| Compound | Case | Functional | Remark | Energy of reaction with all species adsorbed separately [eV] |
|---|---|---|---|---|
| reaction Ru(Me-amd)2(CO)2* → Ru(Me-amd)(CO)2* + Me-amd* on Ru(0001) | Me-amd: N,N'-dimethylacetamidinate | r2SCAN+rVV10//rev-vdW-DF2 | this method puts whole depositions too far uphill | -1.83 |